DFT results

## NaInSTe in Cc
HSE06 results
electron band mass: 0.25 mₑ

## ZnSc2SeS3 in Cm, No. 8
r²SCAN results
volume: 25.8 Å3/atom

## ZrScAg8 in P4/m, No. 83
optB88-vdW results
formation enthalpy: -0.15 eV atom⁻¹

## Ti2Sn in P6_3/mmc, No. 194
PBEsol+SOC results
remark: doubtful: the average over energy may be far from the value at the Fermi level itself, and can even change the other way
density of states within about 0.2 eV of the Fermi energy: 0.641 states/eV per atom